Simulation summary

a-Ga-Zn-O (cation ratio Ga:Zn = 1:5), O atom (of a hydroxyl; neighbours Zn at 2.07 Å (which has 5 O), Zn at 2.07 Å (5 O), Zn at 2.11 Å (4 O); H at 0.969 Å; 0.97 Å from the defect) at interstitial H (charge -1; as a hydroxyl; nearest metals Zn at 2.4 Å, Zn at 2.5 Å, Zn at 2.6 Å, Zn at 2.6 Å and Zn at 2.8 Å) | LAK ΔSCF on r2SCAN geometries (remark: a learned potential made the glass; it may ionize in a larger cell; metals trap two of the electrons, and in HSE06 such forms are almost never as stable as charge +1; includes a lasting rearrangement of the glass; without the cell's charged background, about 0.2 eV higher per unit of positive charge) | core-level O 1s binding-energy shift (relative to its element's mean in the defect-free film) 1.23 eV
a-Ga-Zn-O (cation ratio Ga:Zn = 1:1), O atom (neighbours Ga at 1.85 Å (which has 4 O), Ga at 1.91 Å (4 O), Zn at 2.11 Å (4 O); 1.55 Å from the defect) at an O vacancy (charge +2; the missing O was bonded to 2 Ga and 2 Zn; nearest metals Ga at 1.8 Å, Ga at 2.0 Å, Zn at 2.1 Å, Zn at 2.6 Å and Zn at 3.4 Å) | LAK ΔSCF on r2SCAN geometries (remark: not checked against measurements; a learned potential made the glass; without the cell's charged background, about 0.2 eV higher per unit of positive charge) | core-level O 1s binding-energy shift (relative to its element's mean in the defect-free film) 0.59 eV
zircon-type ZrSiO₄, (Al_Si + V_O) complex, charge +1, atom: O with 1 Al at 1.72 Å and 2 Zr at 2.04 to 2.28 Å, 1.7 Å from the defect | PBEsol ΔSCF on r2SCAN geometries (remark: such values missed their lab check) | core-level O 1s binding-energy shift (relative to the perfect crystal) -0.79 eV
amorphous Al2O3 on amorphous SiO2, O atom (bonded to 3 Si at 1.70 to 1.83 Å; 4.1 Å from the defect's centre; 2.0 Å into the amorphous SiO2 from the interface) at an O vacancy (charge +2; 3.1 Å into the amorphous SiO2 from the interface) in a stack | r2SCAN ΔSCF on HSE06 geometries (remark: atoms' shifts narrowly missed their lab check; one small model of the interface; atoms move off their sites; includes this model's interface dipole) | core-level O 1s binding-energy shift (relative to the mean line inside the amorphous Al2O3 without the defect) 3.43 eV
amorphous oxide with a metal composition of In:Ga:Zn = 4:1:1, O atom (neighbours Zn at 1.93 Å (which has 4 O), In at 2.11 Å (6 O), In at 2.15 Å (5 O), In at 2.53 Å (4 O); 3.1 Å from the defect) at an O vacancy (charge 0; the missing O was bonded to 4 In; nearest metals In at 1.8 Å, In at 2.1 Å, In at 2.2 Å, In at 2.8 Å and In at 3.5 Å) | r2SCAN ΔSCF (remark: not checked against measurements; a learned potential made the glass; includes a lasting rearrangement of the glass) | core-level O 1s binding-energy shift (relative to its element's mean in the defect-free film) -0.01 eV
orthorhombic Hf0.5Zr0.5O2(100) on amorphous SiO2, O atom (bonded to 1 Hf at 1.92 Å and 1 Zr at 1.97 Å with an angle of 118°; 2.6 Å from the defect's centre; 0.4 Å into the orthorhombic Hf0.5Zr0.5O2 from the interface) at an O vacancy (charge -2; 3.0 Å into the orthorhombic Hf0.5Zr0.5O2 from the interface) in a stack | PBEsol ΔSCF on HSE06 geometries (remark: atoms' shifts narrowly missed their lab check; one small model of the interface; the alloy is an ordered stand-in) | core-level O 1s binding-energy shift (relative to the mean line inside the orthorhombic Hf0.5Zr0.5O2 without the defect) -1.26 eV | initial-state part of the O 1s shift (relative to the mean line inside the orthorhombic Hf0.5Zr0.5O2 without the defect) -1.12 eV | final-state (screening) part of the O 1s shift (relative to the mean line inside the orthorhombic Hf0.5Zr0.5O2 without the defect) -0.14 eV
amorphous oxide with a metal composition of In:Ga:Zn = 3:2:1, O atom (neighbours Ga at 1.86 Å (which has 4 O), In at 2.16 Å (5 O), In at 2.46 Å (6 O); 2.06 Å from the defect) at an O vacancy (charge +2; the missing O was bonded to 2 In and 1 Ga; nearest metals Ga at 2.1 Å, In at 2.4 Å, In at 2.4 Å, In at 3.5 Å and Ga at 3.7 Å) | r2SCAN ΔSCF (remark: not checked against measurements; a learned potential made the glass; without the cell's charged background, about 0.2 eV higher per unit of positive charge) | core-level O 1s binding-energy shift (relative to its element's mean in the defect-free film) 0.12 eV
bare Cu(111), O atom (in OH; bonded to H, and to 3 Cu of the surface) of reacted HNO3 (split into NO2 (on Cu) and OH (on Cu)), coverage 1.14 per nm² | r2SCAN ΔSCF on r2SCAN+rVV10 geometries (remark: not checked against measurements; other products may be lower) | core-level O 1s binding-energy shift (relative to O bonded to H and N in gaseous HNO3, after adding the adsorbate-free surface's work function) -5.29 eV | initial-state part of the O 1s shift (relative to O bonded to H and N in gaseous HNO3, after adding the adsorbate-free surface's work function) -1.75 eV | final-state (screening) part of the O 1s shift (relative to O bonded to H and N in gaseous HNO3, after adding the adsorbate-free surface's work function) -3.54 eV
HfO₂/SiO₂ gate stack on Si₀.₇₅Ge₀.₂₅(001) biaxially strained to Si, O atom (bonded to 1 Si at 1.57 Å and 1 Hf at 2.10 Å with an angle of 139°; 2.6 Å from the defect's centre; 1.8 Å into the amorphous SiO2 from the SiO2/HfO2 interface nearest the channel's lower face) at interstitial H (charge -1; 2.0 Å into the amorphous SiO2 from the Si0.75Ge0.25/SiO2 interface at the channel's lower face) in a stack | PBEsol ΔSCF on HSE06 geometries (remark: atoms' shifts narrowly missed their lab check; one small model of the interface; the alloy is an ordered stand-in; atoms move off their sites) | core-level O 1s binding-energy shift (relative to the same atom without the defect) -2.23 eV | initial-state part of the O 1s shift (relative to the same atom without the defect) -2.00 eV | final-state (screening) part of the O 1s shift (relative to the same atom without the defect) -0.23 eV
hafnium zirconate (Pc), (Ta_Hf + V_O) complex, polar orthorhombic phase, Hf and Zr in alternate (001) planes, charge -1, on the O site with 2 Hf at 2.12 to 2.24 Å and 2 Zr at 2.15 to 2.26 Å, atom: O with 1 Ta at 1.96 Å and 2 Zr at 2.08 to 2.14 Å, 2.0 Å from the defect | HSE06 ΔSCF on r2SCAN geometries (remark: such values missed their lab check) | core-level O 1s binding-energy shift (relative to the same site in the perfect crystal) 0.32 eV | core-level O 1s binding-energy shift (relative to the mean over O's sites in the perfect crystal) 0.08 eV
hydroxylated hexagonal La2O3(0001), with 10.0 OH per nm², surface O atom (bonded to H and La, and to Ta of the adsorbate; donating an H bond to O; 0.3 Å above the adsorbate-free surface's top heavy atom) beside the adsorbed product of the step O-Ta(NMe2)4* + H2O → O-Ta(NMe2)3(OH)* + HNMe2 (earlier: Ta(NMe2)5 binds at O-H and loses NMe2 as HNMe2), coverage 0.83 per nm² | PBEsol ΔSCF on r2SCAN+rVV10 geometries (remark: its lab check passed, but had no case like this; one of several forms of this termination; the surface is metastable, as it has a lower form; the substrate's O line converged slowly; the product may have lower forms; a little less sure, as it converged slowly) | core-level O 1s binding-energy shift (relative to the substrate's own line) 1.97 eV
(101) face of alpha-cristobalite SiO₂ carrying 4.9 hydroxyls per square nanometre as single silanols, O atom (in C2H6OSSb; bonded to C and Sb; accepting an H bond from O) of the adsorbed product of the step O-Sb(OEt)2* + H2S → O-Sb(OEt)(SH)* + EtOH (earlier: Sb(OEt)3 binds at O-H and loses OEt as EtOH), coverage 0.61 per nm² | r2SCAN ΔSCF on r2SCAN+rVV10 geometries (remark: not checked against measurements; the product may have lower forms; less sure, as electrons probably drifted into a level that the hole pulls down) | core-level O 1s binding-energy shift (relative to O bonded to C and Sb in gaseous Sb(OEt)3) 0.32 eV | final-state (screening) part of the O 1s shift (relative to O bonded to C and Sb in gaseous Sb(OEt)3) -0.69 eV
a-Al₂O₃-coated a-InGaZn₄O₇, added O atom (bonded to 2 Al at 1.75 to 1.83 Å and 1 In at 2.29 Å; 1.4 Å into the amorphous Al2O3 from the interface) at interstitial O (charge 0; 1.4 Å into the amorphous Al2O3 from the interface) in a stack | HSE06 ΔSCF (remark: atoms' shifts narrowly missed their lab check; one small model of the interface; includes a wider rearrangement of the stack; atoms move off their sites) | core-level O 1s binding-energy shift (relative to the mean line inside the amorphous Al2O3 without the defect) -0.19 eV
tetragonal SrTiO3 (I4/mcm), Ir on Ti's site, charge -1, atom: O with 1 Ti at 1.88 Å, 1 Ir at 2.01 Å and 4 Sr at 2.68 to 2.85 Å, 2.0 Å from the defect | r2SCAN ΔSCF (remark: such values missed their lab check) | core-level O 1s binding-energy shift (relative to the same site in the perfect crystal) 0.47 eV | core-level O 1s binding-energy shift (relative to the mean over O's sites in the perfect crystal) 0.47 eV | initial-state part of the O 1s shift (relative to the same site in the perfect crystal) 0.53 eV | final-state (screening) part of the O 1s shift (relative to the same site in the perfect crystal) -0.06 eV
amorphous Ga2O3, O atom (neighbours Ga at 1.80 Å (which has 4 O), Ga at 1.83 Å (4 O), Ga at 1.92 Å (5 O)), defect-free, quenched sample 5 | HSE06 ΔSCF on r2SCAN geometries (remark: not checked against measurements; a learned potential made the glass) | core-level O 1s binding-energy shift (relative to its element's mean in the defect-free film) 0.51 eV
bilayer model 2 of a-SiO₂ on top of a-InGaZnO₄, O atom (bonded to 1 O at 1.44 Å, 1 Ga at 1.92 Å and 1 In at 2.34 Å; 3.2 Å from the defect's centre; 2.3 Å into the amorphous InGaZnO4 from the interface) at a Ga vacancy with added H (charge 0; 1.3 Å into the amorphous InGaZnO4 from the interface) in a stack | PBEsol ΔSCF on HSE06 geometries (remark: atoms' shifts narrowly missed their lab check; one small model of the interface; includes a wider rearrangement of the stack; atoms move off their sites) | core-level O 1s binding-energy shift (relative to the mean line inside the amorphous InGaZnO4 without the defect) 1.48 eV | initial-state part of the O 1s shift (relative to the mean line inside the amorphous InGaZnO4 without the defect) 1.06 eV | final-state (screening) part of the O 1s shift (relative to the mean line inside the amorphous InGaZnO4 without the defect) 0.42 eV
a-Al₂O₃-coated a-InGa₃Zn₂O₈, O atom (bonded to 2 Al at 1.80 to 1.88 Å, 1 Ga at 1.86 Å and 1 Zn at 1.99 Å; 4.6 Å from the defect's centre; 0.1 Å into the amorphous Al2O3 from the interface) at an O vacancy (charge +2; 0.2 Å into the amorphous InGa3Zn2O8 from the interface) in a stack | HSE06 ΔSCF (remark: atoms' shifts narrowly missed their lab check; one small model of the interface; includes a wider rearrangement of the stack) | core-level O 1s binding-energy shift (relative to the mean line inside the amorphous Al2O3 without the defect) 0.92 eV
Al2O3 on cation-terminated In0.5Ga0.5As(001), O atom (bonded to 3 Al at 1.79 to 1.89 Å; 2.8 Å from the defect's centre; 2.6 Å into the amorphous Al2O3 from the interface) at an O vacancy (charge 0; 0.8 Å into the amorphous Al2O3 from the interface) in a stack | r2SCAN ΔSCF on HSE06 geometries (remark: atoms' shifts narrowly missed their lab check; one small model of the interface; the alloy is an ordered stand-in; atoms move off their sites) | core-level O 1s binding-energy shift (relative to the mean line inside the amorphous Al2O3 without the defect) 0.17 eV
a-In-Zn-O (cation ratio In:Zn = 1:3), hydroxyl's O at interstitial H (charge -1; with two electrons trapped on metals) | LAK ΔSCF on r2SCAN geometries (remark: a learned potential made the glass; without the cell's charged background, about 0.2 eV higher per unit of positive charge; most sites may ionize in a larger cell; most sites include a lasting rearrangement of the glass; most sites are probably less stable than at charge +1) | core-level O 1s binding-energy shift (relative to its element's mean in the defect-free film, mean over 29 sites) 1.13 eV | core-level O 1s binding-energy shift (relative to its element's mean in the defect-free film, lowest of 29 sites) 0.25 eV | core-level O 1s binding-energy shift (relative to its element's mean in the defect-free film, highest of 29 sites) 1.89 eV | core-level O 1s binding-energy shift (relative to its element's mean in the defect-free film, mean over the 3 sites where it's bonded to 2 In and 1 Zn) 1.08 eV | core-level O 1s binding-energy shift (relative to its element's mean in the defect-free film, mean over the 14 sites where it's bonded to 1 In and 2 Zn) 1.14 eV | core-level O 1s binding-energy shift (relative to its element's mean in the defect-free film, mean over the 7 sites where it's bonded to 3 Zn) 1.10 eV
hydroxylated monoclinic ZrO₂(1̄11) surface (4.5 bridging OH/nm²), O atom (bonded to C and Si, and to Zr of the surface) of intact adsorbed SiMe3(OMe), coverage 0.75 per nm² | PBEsol ΔSCF on r2SCAN+rVV10 geometries (remark: not checked against measurements; a bond of the surface opens) | core-level O 1s binding-energy shift (relative to O bonded to C and Si in gaseous SiMe3(OMe)) -0.11 eV
amorphous oxide with a metal composition of In:Ga:Zn = 2:1:3, O atom (neighbours Ga at 1.83 Å (which has 4 O), Zn at 1.91 Å (4 O), In at 2.08 Å (5 O)), defect-free, quenched sample 3 | HSE06 ΔSCF on r2SCAN geometries (remark: not checked against measurements; a learned potential made the glass) | core-level O 1s binding-energy shift (relative to its element's mean in the defect-free film) -0.01 eV
a-In-Zn-O (cation ratio In:Zn = 1:5), O atom (of a hydroxyl; neighbours Zn at 2.04 Å (which has 4 O), Zn at 2.05 Å (4 O), In at 2.14 Å (5 O); H at 0.979 Å; 0.98 Å from the defect) at interstitial H (charge +1; as a hydroxyl; nearest metals In at 2.5 Å, Zn at 2.5 Å, Zn at 2.6 Å, Zn at 2.8 Å and Zn at 2.8 Å) | LAK ΔSCF on r2SCAN geometries (remark: a learned potential made the glass; includes a lasting rearrangement of the glass; without the cell's charged background, about 0.2 eV higher per unit of positive charge) | core-level O 1s binding-energy shift (relative to its element's mean in the defect-free film) 1.95 eV
Al₂O₃ on (0001) GaN, added O atom (bonded to 3 Ga at 1.92 to 1.93 Å; 1.2 Å into the GaN from the interface at the N face (000-1) of GaN) at an N dangling bond (backed by three Ga) with O in place of the N (charge 0; 1.2 Å into the GaN from the interface at the N face (000-1) of GaN) in a stack | HSE06 ΔSCF (remark: atoms' shifts narrowly missed their lab check; one small model of the interface; the glass has partly ordered; includes this model's interface dipole) | core-level O 1s binding-energy shift (relative to the mean line inside the amorphous Al2O3 without the defect) -0.27 eV
a-Ga-Zn-O (cation ratio Ga:Zn = 5:1), O atom (of a hydroxyl; neighbours Ga at 1.83 Å (which has 4 O), Ga at 1.92 Å (3 O); H at 1.054 Å; 1.05 Å from the defect) at interstitial H (charge -1; as a hydroxyl; nearest metals Ga at 2.3 Å, Ga at 2.4 Å, Ga at 2.6 Å, Ga at 2.7 Å and Zn at 3.1 Å) | HSE06 ΔSCF on r2SCAN geometries (remark: a learned potential made the glass; metals trap two of the electrons; without the cell's charged background, about 0.2 eV higher per unit of positive charge) | core-level O 1s binding-energy shift (relative to its element's mean in the defect-free film) 0.81 eV
a-In-Zn-O (cation ratio In:Zn = 5:1), O atom (neighbours Zn at 1.92 Å (which has 4 O), In at 2.04 Å (4 O), In at 2.04 Å (5 O); 2.53 Å from the defect) at interstitial H (charge -1; as H on metal; nearest metals In at 1.9 Å, In at 2.0 Å, In at 2.9 Å, Zn at 3.1 Å and Zn at 3.4 Å) | HSE06 ΔSCF on r2SCAN geometries (remark: not checked against measurements; a learned potential made the glass; usually not the lowest form at this charge; without the cell's charged background, about 0.2 eV higher per unit of positive charge) | core-level O 1s binding-energy shift (relative to its element's mean in the defect-free film) -0.53 eV
amorphous oxide with a metal composition of In:Ga:Zn = 1:3:6, O atom (of a hydroxyl; neighbours Zn at 1.94 Å (which has 4 O), Zn at 1.99 Å (5 O), Zn at 2.07 Å (5 O); H at 0.991 Å; 0.99 Å from the defect) at interstitial H (charge +1; as a hydroxyl; nearest metals Zn at 2.3 Å, Zn at 2.4 Å, Zn at 2.5 Å, Ga at 2.8 Å and Zn at 2.8 Å) | HSE06 ΔSCF on r2SCAN geometries (remark: a learned potential made the glass; without the cell's charged background, about 0.2 eV higher per unit of positive charge) | core-level O 1s binding-energy shift (relative to its element's mean in the defect-free film) 1.65 eV
(001)-oriented monoclinic HfO₂ on amorphous SiO₂, O atom (bonded to 1 Si at 1.60 Å and 1 Hf at 1.97 Å with an angle of 136°; 2.5 Å from the defect's centre; 0.8 Å into the amorphous SiO2 from the interface) at interstitial H (charge -1; 1.5 Å into the amorphous SiO2 from the interface) in a stack | HSE06 ΔSCF (remark: atoms' shifts narrowly missed their lab check; one small model of the interface; atoms move off their sites) | core-level O 1s binding-energy shift (relative to the same atom without the defect) -0.44 eV
a-In-Zn-O (cation ratio In:Zn = 1:1), O atom (neighbours Zn at 1.90 Å (which has 4 O), Zn at 1.92 Å (3 O), In at 2.22 Å (5 O), Zn at 2.27 Å (5 O); 3.02 Å from the defect) at interstitial H (charge -1; as H on metal; nearest metals Zn at 1.6 Å, Zn at 1.6 Å, In at 2.9 Å, In at 2.9 Å and In at 3.2 Å) | HSE06 ΔSCF on r2SCAN geometries (remark: not checked against measurements; a learned potential made the glass; usually not the lowest form at this charge; includes a lasting rearrangement of the glass; without the cell's charged background, about 0.2 eV higher per unit of positive charge) | core-level O 1s binding-energy shift (relative to its element's mean in the defect-free film) -0.16 eV
Al₂O₃ on (0001) Al₀.₂₅Ga₀.₇₅N, O atom (bonded to 3 Al at 1.71 to 1.83 Å; 4.4 Å from the defect's centre; 5.0 Å into the amorphous Al2O3 from the interface at the Ga face (0001) of Al0.25Ga0.75N) at an O vacancy (charge +2; 3.6 Å into the amorphous Al2O3 from the interface at the Ga face (0001) of Al0.25Ga0.75N) in a stack | r2SCAN ΔSCF on HSE06 geometries (remark: atoms' shifts narrowly missed their lab check; one small model of the interface; the glass has partly ordered; includes a wider rearrangement of the stack) | core-level O 1s binding-energy shift (relative to the same atom without the defect) 0.62 eV
a-In-Zn-O (cation ratio In:Zn = 2:1), O atom (neighbours In at 2.09 Å (which has 6 O), In at 2.14 Å (5 O), In at 2.22 Å (5 O); 2.62 Å from the defect) at interstitial H (charge -1; as H on metal; nearest metals Zn at 1.7 Å, In at 2.0 Å, Zn at 2.5 Å, In at 3.1 Å and In at 3.3 Å) | HSE06 ΔSCF on r2SCAN geometries (remark: not checked against measurements; a learned potential made the glass; usually not the lowest form at this charge; includes a lasting rearrangement of the glass; without the cell's charged background, about 0.2 eV higher per unit of positive charge) | core-level O 1s binding-energy shift (relative to its element's mean in the defect-free film) -0.75 eV
hydroxylated anatase TiO2(001), with 4.7 terminal OH per nm², O atom (in HI2OTi; bonded to H and Ti, and to Ti of the surface; donating an H bond to O) of the adsorbed product of the step O-TiI3* + H2O → O-TiI2(OH)* + HI (earlier: TiI4 binds at O-H and loses I as HI), coverage 0.78 per nm² | r2SCAN ΔSCF on r2SCAN+rVV10 geometries (remark: not checked against measurements; the real surface's full reconstruction is left out; the product may have lower forms) | core-level O 1s binding-energy shift (relative to O bonded to 2 H in gaseous H2O) -3.44 eV | initial-state part of the O 1s shift (relative to O bonded to 2 H in gaseous H2O) 0.69 eV | final-state (screening) part of the O 1s shift (relative to O bonded to 2 H in gaseous H2O) -4.13 eV
amorphous oxide with a metal composition of In:Ga:Zn = 2:3:1, O atom (neighbours Ga at 1.87 Å (which has 4 O), Zn at 2.06 Å (5 O), In at 2.15 Å (4 O), Zn at 2.34 Å (3 O); 2.36 Å from the defect) at an O vacancy with one H 2.9 Å away (charge -1; as H on metal; the missing O was bonded to 2 In and 2 Ga; the metals nearest to the vacant site are Zn at 0.9 Å, In at 2.2 Å, In at 2.4 Å, Ga at 2.6 Å and Zn at 3.4 Å) | HSE06 ΔSCF on r2SCAN geometries (remark: not checked against measurements; a learned potential made the glass; metals trap two of the electrons, and in HSE06 such forms are almost never as stable as charge +1; without the cell's charged background, about 0.2 eV higher per unit of positive charge) | core-level O 1s binding-energy shift (relative to its element's mean in the defect-free film) 0.07 eV